First-principles data

SrMnSi<sub>2</sub> (Cmcm); r²SCAN; theoretical bandgap: 0.00 eV
SrCaYRuO<sub>6</sub> (P2<sub>1</sub>); r²SCAN; formation enthalpy: -2.72 eV atom⁻¹
Sc<sub>7</sub>Sb<sub>2</sub>Te<sub>2</sub> (Imm2); r²SCAN; net spin moment: 0.00 Bohr magnetons per atom
CuZr<sub>3</sub>(P<sub>2</sub>O<sub>7</sub>)<sub>4</sub> (P1); r²SCAN (remark: the magnetic order is undecided); net spin moment: 0.07 Bohr magnetons per atom
PrScS<sub>3</sub> (Pnma); the study of doping limits (r2SCAN, against HSE06's band edges); n-type dopability limit below the conduction-band minimum (CBM): -0.02 eV
LiCuGa<sub>2</sub>Te<sub>4</sub> (I-4); DD-r2SCANH with spin-orbit coupling; theoretical bandgap: 1.64 eV
Sm<sub>2</sub>PtO<sub>4</sub> (Cmce); r²SCAN; modulus of rigidity: 29 GPa; Young's modulus: 82 GPa
PbGa<sub>2</sub>O<sub>5</sub> (Cmcm); r²SCAN; net spin moment: 0.00 Bohr magnetons per atom